Calculated properties

At the optB86b-vdW level, Ga4Se3S (#156) (-1% biaxial strain in the (0001) plane) shows a hole effective mass (harmonic mean over directions) of 0.268 m_e.